amorphous InGaZnO4 of low density (5.24 g/cm³), O atom (bonded to 1 In and 2 Zn; 3.86 Å from the defect) at an O vacancy holding one H (charge +1; as H on metal; the missing O was bonded to 1 In, 1 Ga and 1 Zn; nearest metals In at 2.1 Å, Zn at 2.4 Å, Ga at 3.3 Å, In at 3.5 Å and Zn at 3.7 Å) by r2SCAN (remark: such values missed their lab check; a learned potential made the glass; includes a lasting rearrangement of the glass) => oxygen-17 quadrupolar coupling C_Q 2.57 MHz, η (EFG) 0.59
In2O3 (amorphous), O atom (bonded to 3 In; 3.11 Å from the defect) at an O vacancy holding one H (charge -1; as H on metal; the missing O was bonded to 3 In; nearest metals In at 1.4 Å, In at 1.9 Å, In at 2.3 Å, In at 3.1 Å and In at 3.8 Å) by HSE06 on r2SCAN geometries (remark: such values missed their lab check; a learned potential made the glass; metals trap two of the electrons, and in HSE06 such forms are almost never as stable as charge +1) => oxygen-17 quadrupolar coupling C_Q 5.54 MHz
non-crystalline In–Ga–Zn oxide with [In]:[Ga]:[Zn] = 1:3:2, O atom (bonded to 1 In and 3 Zn; 3.01 Å from the defect) at an O vacancy holding two H (charge 0; as two H on metals; the missing O was bonded to 2 Ga and 1 Zn; nearest metals Ga at 1.7 Å, Zn at 2.0 Å, Ga at 2.0 Å, Ga at 3.1 Å and In at 3.4 Å) by LAK on r2SCAN geometries (remark: such values missed their lab check; a learned potential made the glass) => oxygen-17 quadrupolar coupling C_Q 2.09 MHz
non-crystalline In–Ga–Zn oxide with [In]:[Ga]:[Zn] = 3:2:1, O atom (bonded to 3 In and 1 Zn; 3.50 Å from the defect) at interstitial H (charge -1; as a hydroxyl; nearest metals Zn at 2.3 Å, Ga at 2.5 Å, In at 2.7 Å, In at 2.7 Å and In at 2.7 Å) by LAK on r2SCAN geometries (remark: such values missed their lab check; a learned potential made the glass; it may ionize in a larger cell; metals trap two of the electrons, and in HSE06 such forms are almost never as stable as charge +1; includes a lasting rearrangement of the glass) => oxygen-17 quadrupolar coupling C_Q -0.97 MHz